DFT results

1. C2Cl3N (space group #36), under 3 GPa pressure: HISS computed bandgap energy 6.49 eV
2. MgCdZn4Te6 (space group #156): HSE computed bandgap energy 1.86 eV
3. MgYPd (space group P63/mmc): LDA (VWN) computed bandgap energy 0.00 eV
4. ZrNbGaC (space group #187), P-6m2 atomic arrangement with 0% mixed pairs: PBEsol+DMFT computed bandgap energy 0.00 eV
5. In3Se (space group #44): HSE computed bandgap energy 0.00 eV
6. MoIn2SbO8 (space group #65): SCAN computed bandgap energy 0.93 eV
7. CsBe4As3 (space group #123), uniaxial strain ∥ [001]: +3%: GGA-PBEsol computed bandgap energy 0.33 eV
8. O (space group P42/mnm), at 3 GPa: HSE06+D3 computed bandgap energy 3.19 eV
9. KRb2Ag3O6 (space group #10): vdW-DF-cx computed bandgap energy 0.69 eV
10. Rb2VF4 (space group #139), 120° spiral magnetic order: GGA-PBEsol computed bandgap energy 0.80 eV
11. titanium orthosilicate (TiSiO4) (space group #88), uniaxial strain ∥ [110]: +4.5%: QSGW computed bandgap energy 4.93 eV
12. Mg3Lu4Al (space group #123), biaxially strained by -1.2% in the (001) plane: HSE computed bandgap energy 0.00 eV